| formula | space group | system | method | result | experimental value |
|---|---|---|---|---|---|
| LiNiO2 | C2/m | - | r²SCANh | largest atomic moment 0.86 μB; magnetisation 0.00 T; lead of parallel spins over the best other order -6 meV per magnetic atom | - |
| gadolinium monochloride | P-3m1, trigonal | - | r²SCAN+rVV10 | net moment 0.0 μB per atom | - |
| Cs2MnSnTe4 | I-42m | - | r²SCAN | largest atomic moment 4.45 μB; magnetisation 0.00 T; lead of parallel spins over the best other order -11 meV per magnetic atom | - |
| Na2O2 | P-62m | start: r²SCAN | G0W0 from r²SCAN | least direct gap by G0W0 from r2SCAN 6.44 eV; excess of the least direct gap over the band gap by G0W0 from r2SCAN 0.45 eV | - |
| Y4Os3Ga5 | Amm2, orthorhombic | - | r²SCAN | net moment 0.0 μB per atom | - |
| La2CuCrO6 | R-3, rhombohedral | - | r²SCAN+rVV10 | energy of formation -2.8 eV per atom | - |
| molybdenum mononitride | Pnma, orthorhombic | - | GGA-PBEsol | energy of formation -0.5 eV per atom | MoN (phase not stated): formation enthalpy -70 kJ/mol |
| Cs2AgAlF6 | Fm-3m, cubic | - | r²SCAN | energy of formation -3.1 eV per atom | - |